First-principles data

At the HSE06 hybrid DFT level, orthorhombic Cd1 Cl4 Na2(110) surface [Pbam, no. 55] (Na-terminated, with Cl beneath, from the bulk band edges) shows an ionization potential of 7.7 eV.

At the r2SCAN meta-GGA level, infinite-layer CaCuO2(001) surface (terminated by a half-occupied layer of CuO2, with Ca beneath, from the bulk band edges) shows an ionization potential of 5.7 eV.

According to HSE06 hybrid DFT, tetragonal ordered CuIn0.5Al0.5Te2(001) surface [I-4, no. 82] (terminated by a half-occupied layer of CuIn, with 2 Te beneath, from the bulk band edges) has an ionization potential of 4.9 eV.

At the HSE06 hybrid DFT level, monoclinic As1 F1 O4 Ti1(111) surface [C2/c, no. 15] (O-terminated, with F and AsO beneath, from the bulk band edges) shows an ionization potential of 10.7 eV.

At the HSE06 hybrid DFT level, CaAl2Si2-type BaCd2As2(10-12) surface (As-terminated, with Cd beneath, from the bulk band edges) shows an ionization potential of 4.3 eV.

At the HSE06 hybrid DFT level, tetragonal ordered BeSn0.5Si0.5P2(101) surface [I-4, no. 82] (Be-terminated, with P and Sn beneath, from the bulk band edges) shows an ionization potential of 5.6 eV.

According to r2SCAN meta-GGA, the (010) surface of thortveitite-type Sc2Ge2O7 [C2/m] (ending in Sc over 2 O, from the bulk band edges) has an ionization potential of 7.4 eV.

At the HSE06 hybrid DFT level, triclinic O21 S6 Sb2(001) surface [P-1, no. 2] (O-terminated, with O and S beneath, from the bulk band edges) shows an ionization potential of 9.9 eV.

At the HSE06 hybrid DFT level, the (112) surface of Ag2CdGeTe4 [I-4] (ending in 3 Te over Ag2CdGe, from the bulk band edges) shows an ionization potential of 5.6 eV.

At the r²SCAN+rVV10 level, the (210) surface of rock-salt SrTe [Fm-3m] (ending in SrTe over SrTe, from the bulk band edges) shows an ionization potential of 4.7 eV.

At the HSE06 hybrid DFT level, tetragonal Ag1 Ba1 F1 Se1(101) surface [P4/nmm, no. 129] (Ba-terminated, with AgF beneath, from the bulk band edges) shows an ionization potential of 3.4 eV.

At the r2SCAN meta-GGA level, the (100) surface of Ba2SrWO6 [I4/m] (ending in O over O and Ba2SrWO2, from the bulk band edges) shows an ionization potential of 5.8 eV.